PET-OMat-S (machine-learned potential) run on ordered W0.5Mo0.5Si2 (Cmme, #67), neutral Si vacancy defect (v_Si) (next to 1 Mo, 5 Si and 4 W), 36-atom cell, from the pure elements finished: defect formation enthalpy ΔH_f = 2.17 eV
DFT-PBEsol run on Ga3PAsSb (P3m1, #156), neutral P vacancy defect (v_P), 24-atom cell, from the pure elements (remark: doubtful) finished: defect formation enthalpy ΔH_f = 2.01 eV
DFT-PBEsol run on strontium dialuminate (C2/c, #15), neutral Al vacancy defect (v_Al) (site 2 of 2), 24-atom cell, from the pure elements finished: defect formation enthalpy ΔH_f = 13.11 eV
DFT-PBEsol run on CdInAlO4 (Imma), neutral Al interstitial, 28-atom cell, from the pure elements finished: defect formation enthalpy ΔH_f = 0.94 eV
DFT (LDA) run on HfZrSn2S4Se4 (P3m1, #156), neutral O interstitial (O_i), 36-atom cell, from the pure elements (remark: doubtful: it includes the strain energy of another functional's geometry) finished: defect formation enthalpy ΔH_f = -1.72 eV
DFT-PBEsol run on CdBe4S3Se2 (R3m, #160), neutral antisite Be on the S sublattice (Be_S) (site 1 of 3), 40-atom cell, from the pure elements finished: defect formation enthalpy ΔH_f = 6.99 eV
DFT-PBEsol run on InGa4AlP6 (P1), neutral In interstitial, 24-atom cell, from the pure elements (remark: doubtful) finished: defect formation enthalpy ΔH_f = 3.09 eV
MACE-MPA-0 (machine-learned potential) run on MoAl5 (R-3c), neutral Al vacancy (next to 10 Al and 2 Mo), 48-atom cell, Mo-rich finished: defect formation enthalpy ΔH_f = 0.86 eV
DFT-PBE run on ordered Hf0.5Zr0.5O2 (Pc, #7), neutral O vacancy defect (v_O) (site 4 of 4), 24-atom cell, from the pure elements (remark: doubtful) finished: defect formation enthalpy ΔH_f = 6.17 eV
DFT (LDA) run on Ge7SeTe6 (R3, #146), neutral Ge vacancy defect (v_Ge) (site 3 of 3), 28-atom cell, from the pure elements (remark: doubtful: it includes the strain energy of another functional's geometry) finished: defect formation enthalpy ΔH_f = 0.81 eV
MACE-MPA-0+D3(BJ) (machine-learned potential) run on Sb2SSeI2 (Pmn21), neutral Sb-on-S antisite, 24-atom cell, from the pure elements finished: defect formation enthalpy ΔH_f = 1.33 eV
PET-OMat-S (machine-learned potential) run on Sn3Ge5Si4 (P3m1, #156), neutral Sn vacancy defect (v_Sn) (next to 3 Ge and 1 Si), 36-atom cell, from the pure elements finished: defect formation enthalpy ΔH_f = 0.58 eV